First-principles data

Within PBEsol ΔSCF on r2SCAN+rVV10 geometries, an Al atom (in C2H5Al; bonded to C, and to 3 O of the surface) of reacted AlEt3 (split into C2H5Al (on O) and 2 × C2H5 (on Al)) on clean α-Al2O3(0001) (coverage = 0.73/nm2) (remark: its lab check passed, but had no case like this; its calibration, in a metal, may not carry over; other products may be lower) is found to have a BE(Al 2p3/2) relative to E_vac of the surface prior to adsorption (single-line experimental calibration) of 78.60 eV.